{"compound": "α-quartz silicon(IV) oxide", "system": "Pt atom occupying a Si lattice site (PtSi)", "method": "DD-RSH-CAM", "remark": "spin-orbit coupling matters here, and is left out; less sure for a partly filled d or f shell; the carriers may be the host's own; a charge may not be stable; the host's gap may be too wide", "(2+/+) CTL above the VBM [eV]": 1.01, "(2+/+) CTL below the CBM [eV]": 9.91}
{"compound": "a-InGaZnO4 (6.9 OH/nm²)", "system": "O atom (bonded to C and Si; accepting an H bond from O; one of 3 alike) of intact adsorbed Si(OEt)4, coverage 0.86 × 10¹⁴ cm⁻²", "method": "PBEsol ΔSCF on r2SCAN+rVV10 geometries", "remark": "its lab check passed, but had no case like this; one small patch, and a learned potential made the glass; the surface is metastable, as it has a lower form; partly dissociated, with a bond stretched by over 18%; a bond of the surface opens", "O 1s core ionization energy (relative to the vacuum level of the surface with no adsorbate, calibrated using one experimental peak) [eV]": 536.21, "O 1s binding energy shift relative to the substrate peak [eV]": 1.57}
{"compound": "wurtzite-type Al0.67Sc0.33N with zinc substituted on 2.08% and hafnium on 2.08% of the cation sites", "system": "σ = 0, monodomain, single SQS configuration, Al30Sc16HfZnN48", "method": "GGA-PBEsol", "remark": "the same calculation in r2SCAN+rVV10 missed its lab check", "piezoelectric charge constant d33 [pm/V]": 33.7, "piezoelectric charge constant d31 [pm/V]": -11.9, "piezoelectric charge constant d15 [pm/V]": -2.5, "effective piezoelectric coefficient d33,f of a clamped film along c [pm/V]": 15.87}
{"compound": "P-4m2 phase of Si3Ge in which aluminum substitutes for 4.17% of the silicon atoms (1.5×10²¹ dopants per cm³)", "system": "ordered alloy, periodic array of neutral dopants, site beside 2 Si and 2 Ge, at the undoped r2SCAN lattice, site symmetry mm2, no spin-orbit coupling", "method": "HSE06 on r2SCAN geometries", "remark": "this method missed its lab check; another form is close in energy, and other methods may prefer it", "calculated doping-induced change in the separation of the host-like conduction and valence band edges [eV]": -0.120}